Simulation summary

Ge3S5 (C2/m, no. 12) | r2SCAN+rVV10 | formation energy ΔE_cp relative to the most competing phases 11 meV/atom
Sc4MgMn (F-43m, no. 216), (311) surface | r²SCAN | specific surface energy 1.2 J m-2
Cs2NaAlBi2 (Ibam, no. 72) | HISS | band gap calculated with HISS 1.29 eV | theoretical HISS minimum direct gap minus fundamental gap 0.06 eV
I-Cu2WS4 | r2SCAN+D4 | crystal density 4.91 g/cm^3 | formation energy ΔE_cp relative to the most competing phases 29 meV/atom
KLi2(OH)3 (P21/m, no. 11) | r2SCAN+rVV10 | cell volume per atom 9 Å3/atom
Sr9La6Al6Re4O35 (Immm), (101) surface | r²SCAN | specific surface energy 1.2 J m-2
Cu2CrO5 (I41/a, no. 88) | r2SCAN+U | B_0 96 GPa
CrGe (P213, no. 198), (210) surface | r²SCAN | specific surface energy 1.1 J m-2
LiOsO4 (I-4m2, no. 119) | r²SCAN (remark: the magnetic order is undecided) | maximum local moment m_max 0.29 μ_B | μ_0M_s 0.00 T | energetic preference for ferromagnetism over the lowest-lying alternative ordering -1 meV per magnetic atom
AlRuO4 (I41md, no. 109) | HSE06 | HSE06 mean altermagnetic band splitting 0.149 eV
MnCoIrSi (F-43m) | r²SCAN | magnetic moment per atom 1.2 μ_B/atom
Ba2Mg3O5 (C2/m, no. 12) | r²SCAN | crystal density 5.09 g/cm^3 | formation energy ΔE_cp relative to the most competing phases 82 meV/atom | cohesive energy E_c 5.15 eV per atom
Bi2RuO5(O2) (P-1, no. 2) | r2SCAN+rVV10 | cell volume per atom 14 Å3/atom
Ti2MnFeRuCu (Pmm2, no. 25) | r²SCAN | crystal density 7.52 g/cm^3 | formation energy ΔE_cp relative to the most competing phases 105 meV/atom | cohesive energy E_c 4.86 eV per atom | DOS at E_F 0.40 per eV per atom
ZrGe2N4 (R-3, no. 148) | r²SCAN | crystal density 5.02 g/cm^3 | formation energy ΔE_cp relative to the most competing phases 100 meV/atom | cohesive energy E_c 5.27 eV per atom
LaGaTe3 (Cmcm, no. 63) | r2SCAN+rVV10 | theoretical band gap E_g 0.5 eV